First-principles data

* monoclinic hafnium(IV) oxide (P21/c), Te atom occupying an O lattice site, on the O site with 3 Hf neighbours at a mean 2.08 Å, net spin 0 μB at charge 0 and 1 μB at charge -1: HSE (remark: the host also self-traps holes; such energies were too low in their lab check) vertical emission energy for radiative hole capture at charge state -1 4.47 eV